{"compound": "GaAs", "system": "Ga vacancy, charge 0, spin 3/2, about C3v symmetry, nucleus: As with 4 Ga at 2.45 to 2.47 Å, 7.96 Å from the atom with the most spin, mean of 3 alike", "method": "DD-PBE0 on HSE06 geometries", "remark": "the isotropic part lacks core polarization", "A_iso(⁷⁵As) [MHz]": 6.63, "axial component T of the As-75 hyperfine tensor (A∥ = a_iso + 2T) [MHz]": 4.84}
{"compound": "quartz (SiO2)", "space_group": "P3_221", "system": "As-P pair (As_{Si}–P_{Si}), charge -1, spin 1/2, about C1 symmetry, nucleus: As with 3 O at 1.82 to 2.07 Å, part of the defect and with the most spin", "method": "r2SCAN on HSE06 geometries", "remark": "this charge is never the stable one; the isotropic part lacks core polarization; in a test radical the isotropic part was over 25% off the all-electron value", "A_iso(⁷⁵As) [MHz]": -5.97, "axial component T of the As-75 hyperfine tensor (A∥ = a_iso + 2T) [MHz]": 302}
{"compound": "β-Si3N4", "system": "As substitutional on N, charge -3, spin 1/2, on the N site with 3 Si at a mean 1.74 Å, about C1 symmetry, nucleus: As with 2 Si at 2.28 to 2.33 Å, part of the defect and with the most spin", "method": "HSE", "remark": "this charge is never the stable one; the isotropic part lacks core polarization; in a test radical the isotropic part was over 25% off the all-electron value", "A_iso(⁷⁵As) [MHz]": -43.9, "axial component T of the As-75 hyperfine tensor (A∥ = a_iso + 2T) [MHz]": 101}
{"compound": "Si", "system": "As-Pt pair (As_{Si}–Pt_{Si}), charge 0, spin 1/2, about Cs symmetry, nucleus: As with 3 Si at 2.37 to 2.38 Å and 1 Pt at 2.43 Å, part of the defect, 2.43 Å from the atom with the most spin", "method": "PBEsol on HSE06 geometries", "remark": "the isotropic part lacks core polarization; in a test radical the isotropic part was over 25% off the all-electron value", "A_iso(⁷⁵As) [MHz]": -24.9, "axial component T of the As-75 hyperfine tensor (A∥ = a_iso + 2T) [MHz]": -1.14}
{"compound": "alpha-Al2O3", "space_group": "R-3c", "system": "As on Al's site, charge -3, spin 1/2, about C1 symmetry, nucleus: As with 2 O at 1.99 to 2.01 Å, part of the defect and with the most spin", "method": "r2SCAN on HSE06 geometries", "remark": "this charge is never the stable one; the isotropic part lacks core polarization; in a test radical the isotropic part was over 25% off the all-electron value", "A_iso(⁷⁵As) [MHz]": -134, "axial component T of the As-75 hyperfine tensor (A∥ = a_iso + 2T) [MHz]": 246}
{"compound": "ZnO", "system": "As substitutional on O, charge 0, spin 1/2, about Cs symmetry, nucleus: As with 4 Zn at 2.33 to 2.35 Å, part of the defect and with the most spin", "method": "r2SCAN on HSE06 geometries", "remark": "the isotropic part lacks core polarization; in a test radical the isotropic part was over 25% off the all-electron value", "A_iso(⁷⁵As) [MHz]": -42.5, "axial component T of the As-75 hyperfine tensor (A∥ = a_iso + 2T) [MHz]": 193}
{"compound": "monoclinic HfO2", "space_group": "P21/c", "system": "As on Hf's site, charge -2, spin 1/2, about C1 symmetry, nucleus: As with 2 O at 1.85 to 1.86 Å, part of the defect and with the most spin", "method": "PBEsol on HSE06 geometries", "remark": "this charge is never the stable one; the isotropic part lacks core polarization; in a test radical the isotropic part was over 25% off the all-electron value", "A_iso(⁷⁵As) [MHz]": -102, "axial component T of the As-75 hyperfine tensor (A∥ = a_iso + 2T) [MHz]": 251}